First-principles data

With r2SCAN+rVV10, we obtain for the Mössbauer signal from 121Sb nuclei in Rb2Mg5Sb4 in Cmcm an average isomer shift relative to InSb of 1.38 mm/s.